Computed values

compound & space group & method & remark & result \\
\hline
monoclinic Mo$_{3}$Si$_{5}$Ge & C2 & PET-MAD-S 1.6 (machine-learned potential) & - & min. optical phonon freq. at Γ (imag. as negative) 167.2 cm^-1 \\
cubic AgSnSb & F$\bar{4}$3m & PET-OMAD-S (machine-learned potential) & - & min. optical phonon freq. at Γ (imag. as negative) 72.42 cm^-1 \\
tetragonal YOF & - & PET-OMat-S (machine-learned potential) & - & min. optical phonon freq. at Γ (imag. as negative) 113.0 cm^-1 \\
cubic Li$_{4}$HF$_{3}$ & Pm$\bar{3}$m & PBEsol & - & min. optical phonon freq. at Γ (imag. as negative) 236.6 cm^-1; direction-averaged optical dielectric constant 2.357; static refractive index n(0) averaged over directions 1.535; optical anisotropy Δn (n$_{e}$ − n$_{o}$) 0.000 \\
ScPd2Sb & Fm-3m & PBEsol & - & min. optical phonon freq. at Γ (imag. as negative) 81.82 cm^-1 \\
rhombohedral Rh$_{4}$Fe & R$\bar{3}$m & PBEsol & - & min. optical phonon freq. at Γ (imag. as negative) 78.34 cm^-1 \\
tetragonal AuGaCl$_{4}$ & I$\bar{4}$ & PBEsol & - & min. optical phonon freq. at Γ (imag. as negative) -32.52 cm^-1 \\
Zn2HfZrN4 & P2/m & PBEsol & - & min. optical phonon freq. at Γ (imag. as negative) 51.11 cm^-1; direction-averaged optical dielectric constant 9.713; static refractive index n(0) averaged over directions 3.117 \\
Rb3CoH6 & Fm-3m & MACE-MPA-0 (machine-learned potential) & - & min. optical phonon freq. at Γ (imag. as negative) 79.17 cm^-1 \\
tetragonal Ta$_{2}$NbGa$_{2}$ & P4/mbm & PBEsol & - & min. optical phonon freq. at Γ (imag. as negative) 76.63 cm^-1 \\
tetragonal Li$_{4}$IrO$_{4}$ & I4/m & SevenNet-l3i5 (machine-learned potential) & not the ground state & min. optical phonon freq. at Γ (imag. as negative) -251.2 cm^-1 \\
tetragonal FeMn$_{5}$ & P4/mmm & SevenNet-l3i5 (machine-learned potential) & - & min. optical phonon freq. at Γ (imag. as negative) 98.12 cm^-1 \\
tetragonal TaRh$_{2}$Al$_{5}$ & I4/mmm & PBEsol & - & min. optical phonon freq. at Γ (imag. as negative) 111.8 cm^-1 \\
trigonal CaCd$_{2}$AsSb & P3m1 & PET-OMat-S (machine-learned potential) & - & min. optical phonon freq. at Γ (imag. as negative) 53.32 cm^-1 \\
tetragonal ScRu$_{2}$As$_{2}$ & I4/mmm & PET-MAD-S 1.6 (machine-learned potential) & - & min. optical phonon freq. at Γ (imag. as negative) 118.7 cm^-1 \\
tetragonal NaCdSi & P4/nmm & MACE-MPA-0 (machine-learned potential) & - & min. optical phonon freq. at Γ (imag. as negative) 82.52 cm^-1 \\
rhombohedral LaTlSeTe & R3m & BLYP & - & min. optical phonon freq. at Γ (imag. as negative) 32.71 cm^-1 \\
orthorhombic La$_{2}$TaN$_{3}$O & Immm & HISS & - & min. optical phonon freq. at Γ (imag. as negative) -135.0 cm^-1 \\
hexagonal Sc$_{6}$Sn$_{2}$As & P$\bar{6}$2m & PET-MAD-S 1.6 (machine-learned potential) & - & min. optical phonon freq. at Γ (imag. as negative) 86.75 cm^-1 \\
monoclinic ScAlTa$_{2}$O$_{8}$ & P2 & MACE-MPA-0 (machine-learned potential) & - & min. optical phonon freq. at Γ (imag. as negative) 95.25 cm^-1 \\
Ni2AgAl4 & R-3m & MACE-MPA-0 (machine-learned potential) & - & min. optical phonon freq. at Γ (imag. as negative) 76.74 cm^-1 \\
hexagonal In$_{2}$TeSe & P$\bar{6}$m2 & MACE-MPA-0+D3(BJ) (machine-learned potential) & - & min. optical phonon freq. at Γ (imag. as negative) 15.54 cm^-1 \\
Ba4SSe3 & R-3m & PBEsol & - & min. optical phonon freq. at Γ (imag. as negative) 49.28 cm^-1 \\
cubic Ir$_{2}$HgGa & Fm$\bar{3}$m & PET-MAD-S 1.6 (machine-learned potential) & - & min. optical phonon freq. at Γ (imag. as negative) 98.05 cm^-1 \\